magnesium impurity at the CSL Σ9 (221)[1-10] symmetric tilt boundary in fcc copper, areal solute density 1/0.77 nm⁻²
functional: r²SCAN
remark: only its sign was checked against measurements
solute-induced change in the work of separation per solute atom in the Rice-Wang model, solute staying where cleavage leaves it (negative = embrittling): -0.24 eV
work of separation with solute minus that without, per area (solute not moved to another surface site after cleavage): -0.05 J m⁻²

CH3CH2OH* on PhEt-covered Ru(0001) (1.3 PhEt nm⁻²), 1.59 nm² cell, PhEt: ethylbenzene
functional: RPBE//rev-vdW-DF2
remark: the same calculation in rev-vdW-DF2 missed its lab check on clean surfaces
adsorption energy E_ads (negative = bound): 0.16 eV

gaseous NiH, name: nickel monohydride
functional: ωB97M-V//ωB97X-D3(BJ)
remark: a ground state's spin is unsure
Ni 4s weight in the excess-electron MO of the relaxed anion: 39 %
H 1s weight in the excess-electron MO of the relaxed anion: 24 %
Ni 3d weight in the excess-electron MO of the relaxed anion: 4 %
portion of the geometry-optimised anion's extra-electron orbital falling outside the shells occupied in the free atoms: 33 %
RMS radius of the excess-electron orbital in the relaxed anion: 2.5 Å

IGZO (InGaZnO4) in P2/m, oxygen–magnesium defect pair (O_i–Mg_Zn), Ga and Zn ordered in rows, charge +1, spin 1/2, about Cs symmetry, nucleus: Ga with 5 O at 1.87 to 2.14 Å, 4.49 Å from the atom with the most spin, mean of 2 alike
functional: HSE06
remark: the isotropic part lacks core polarization
⁶⁹Ga principal hyperfine coupling constant (smallest in magnitude): -4.85 MHz
middle principal value of A(⁶⁹Ga) by magnitude: -5.96 MHz
principal value of A(⁶⁹Ga) with the greatest magnitude: -6.03 MHz

clean Pt(111), tricarbonyl(trimethylenemethane)ruthenium adsorbed on a full inhibitor layer of ethanol (bound by EtOH → C2H5O* + ½ H2; 4.2 per nm²), lateral cell area: 1.67 nm²
functional: r²SCAN+rVV10
remark: the reference layer relaxed to a lower form
d_min(O_molecule–H_inhibitor): 2.16 Å
height of the precursor Ru atom above the topmost heavy atom of the undisturbed layer: 3.2 Å
net Bader charge of the adsorbed molecule: -0.01 e

gas-phase dissociative ionization e⁻ + RhCp(C2H4)(CO) → RhCp(C2H4)⁺ + CO + 2 e⁻
functional: ωB97M-V//ωB97X-D3(BJ)
remark: not checked against measurements; far from the other functionals
thermochemical threshold E_th(0 K): 8.51 eV

polar orthorhombic (Pca21) HfO2 with Ce on 12.5% of the cation sites, (001) film at 0% biaxial strain, one quasi-random Hf28Ce4O64 cell, single domain, axis 1 the long one and 3 along the polarization as counted from fluorite
functional: PBEsol
remark: not checked against measurements
elastic tensor component C44: 84 GPa
elastic tensor component C55: 80 GPa
elastic tensor component C66: 116 GPa

α-tin monoxide in P4/nmm, interstitial hydrogen atom (H_i)
functional: r²SCAN+rVV10 with HSE06 band edges
remark: a further charge may be stable; this method missed its lab check
highest stable charge q: 1 e
lowest stable defect charge state: 0.00 e

gas-phase dissociation PMe2(iPr) → PMe2 + iPr
functional: r²SCAN-D4//ωB97X-D3(BJ)
remark: not checked against measurements
bond dissociation energy at 0 K: 2.55 eV

rock-salt magnesium oxide, cadmium incorporated on the magnesium sublattice (Cd_Mg)
functional: DD-RSH-CAM
remark: this charge state isn't settled
nearest-neighbour Cd–O distance, charge state +2: 2.13 Å
Cd off-site displacement, q = +2: 0.00 Å
nearest-neighbour Cd–O distance, charge state 0: 2.22 Å
Cd off-site displacement, q = 0: 0.00 Å
nearest-neighbour Cd–O distance, charge state -1: 2.29 Å
Cd off-site displacement, q = -1: 0.00 Å

decomposition of surface-bound BH2Cl to surface-bound BHCl and hydrogen adatom on Ir(111)
functional: rev-vdW-DF2
remark: not checked against measurements
reaction energy for separately adsorbed reactants and products: -0.02 eV

(101)-oriented α-cristobalite SiO2 with 4.9 × 10¹⁴ single ≡Si-OH groups per cm², ordered monolayer of the silanetriol C12H28O3Si (O-H* + R-Si(OH)3 → O-Si(OH)2R* + H2O, R = dodecyl), areal density 4.9 nm⁻², 2-molecule supercell
functional: rev-vdW-DF2
remark: this kind of calculation missed its lab check; such changes were mostly too negative; the silanes aren't cross-linked
work function shift ΔΦ on coating (vacuum-level step, excluding band bending): -0.09 eV